- hexagonal GeMn2 [#194], shear strain of +3% between the [0001] and [11-20] directions: MACE-MPA-0 (machine-learned potential) (remark: without LO-TO splitting) top zone-centre optical mode 249 1/cm
- cubic CaF6Rb2Zn [#225]: HSE06 hybrid DFT theoretical minimum vertical band gap 8.280 eV
- tetragonal ordered ZnS0.75Te0.25 [#121]: MACE-MPA-0+D3(BJ) (machine-learned potential) C44 40.70 GPa, ω_max(Γ) of the simulation cell 298.4 1/cm, Poisson's ratio ν_H in the Hill approximation 0.326, longitudinal wave speed c_L in a polycrystal 4.719 km/s, polycrystalline transverse sound velocity 2.400 km/s, θ_D from elastic constants 287.9 K
- tetragonal CuO4Sr2Zn [#123]: DFT (PBEsol) volume per atom 15.6 A^3/atom
- rhombohedral AsCaSY [#160]: PET-OMat-S (machine-learned potential) C44 46.18 GPa, Poisson's ratio ν_H in the Hill approximation 0.220, longitudinal wave speed c_L in a polycrystal 5.362 km/s, polycrystalline transverse sound velocity 3.211 km/s, θ_D from elastic constants 364.7 K
- trigonal BaSb2Sr2 [#164]: WC theoretical bandgap 0.34 eV
- orthorhombic CN2Nb3 [#38]: LAK DOS within ~0.2 eV of E_F 0.219 states/eV per atom
- hexagonal Al5Cu [#189]: r2SCAN meta-GGA DOS within ~0.2 eV of E_F 0.374 states/eV per atom, free-carrier plasma energy averaged over all directions 10.17 eV, in-plane Drude plasma frequency 9.629 eV, Drude plasma energy ħω_p along the c axis 11.17 eV, ρ_0λ averaged over transport directions 6.477 10⁻¹⁶ Ω m², (ρλ)_ab 7.037 10⁻¹⁶ Ω m²
- beta-N4Si3, (0001) plane strained biaxially by +0.5%: r2SCAN meta-GGA strain perpendicular to the (0001) plane -0.193 %
- tetragonal BaNaNb2O6 [#123]: r2SCAN+SOC volume per atom 13.1 A^3/atom
- wurtzite OZn [#186], uniaxially strained by +0.5% along [1-100]: optB88-vdW lowest zone-center optical phonon frequency (negative if imaginary) 92.78 1/cm
- orthorhombic CdCu2S2Se2Ti [#42]: r2SCAN meta-GGA electron effective mass 0.86 mₑ